Q: What does PBEsol ΔSCF on r²SCAN geometries give for a Ti atom (bonded to 5 N at 2.04 to 2.13 Å and 1 O at 2.20 Å; bonded to the added O; 2.2 Å into the electrode from the electrode's outer plane) at interstitial O (2.3 Å into the electrode from the electrode's outer plane) in a stack of amorphous HfO2 between TiN(001) electrodes with 5.2 more O per nm² (remark: atoms' shifts narrowly missed their lab check; one small model of the interface; the stack has a lower, rebuilt form; includes a wider rearrangement of the stack)?
A: The Ti 2p core-level shift (CLS) referenced to the same atom in the defect-free cell is 0.09 eV, the initial-state component of the Ti 2p CLS vs. the same atom in the defect-free cell is 0.16 eV and the ΔEB^final(Ti 2p), screening term only, vs. the same atom without the defect is -0.07 eV.